DFT results

Q: What does PBE give for MnNiP [P-62m] (-0.8% biaxial strain in the (11-20) plane)?
A: The theoretical energy gap is 0.00 eV.

Q: What does revPBE give for Au<sub>4</sub>N<sub>3</sub>Cl<sub>3</sub> [C2, No. 5]?
A: The theoretical energy gap is 0.47 eV.

Task: estimate the GFN1-xTB (tight binding) result for germanium carbide (GeC) [P3m1, No. 156] ((0001) in-plane biaxial strain of -1.5%).
Answer: theoretical energy gap 3.18 eV

Q: What does HSE06 give for Sc<sub>3</sub>LaO<sub>6</sub> [R3, No. 146]?
A: The theoretical energy gap is 5.99 eV.

When unstrained MgO (rock-salt, Fm-3m) is measured, the band gap is 7.8 eV (approximate).
Task: estimate the r2SCAN result for MgO [Fm-3m] (+2.4% biaxial strain in the (111) plane).
Answer: theoretical energy gap 4.75 eV

In experiments on unstrained SrRuO3 (Pnma), the band gap is 0 eV (a metal, no gap).
Q: What does r2SCAN+rVV10 give for monostrontium ruthenate (SrRuO<sub>3</sub>) [Pm-3m, No. 221] (with the lattice vectors of SrNbO<sub>3</sub>)?
A: The theoretical energy gap is 0.00 eV.

Task: estimate the r2SCAN result for La<sub>2</sub>TiFeO<sub>6</sub> [P4/mmm, No. 123] (under an applied pressure of 5 GPa).
Answer: theoretical energy gap 0.00 eV

Q: What does PBEsol give for BaCaNb2O6 [P4/mmm] (+0.75% uniaxial strain along [100])?
A: The theoretical energy gap is 0.00 eV.

Task: estimate the HSE06 result for ScPbPI2 [P-6m2] (on the lattice of YPbPI2).
Answer: theoretical energy gap 1.66 eV

Task: estimate the LDA result for ordered W<sub>0.5</sub>Mo<sub>0.5</sub>Te<sub>2</sub> [P-6m2, No. 187].
Answer: theoretical energy gap 0.68 eV

Q: What does r2SCAN+rVV10 give for AlB<sub>5</sub>P<sub>6</sub> [Amm2, No. 38] (under an applied pressure of 3 GPa) (remark: doubtful: so small a gap may close between the k-points)?
A: The theoretical energy gap is 0.06 eV.

Q: What does PBEsol give for YTiGe [P4/nmm, No. 129] ((001) in-plane biaxial strain of +1.2%)?
A: The theoretical energy gap is 0.00 eV.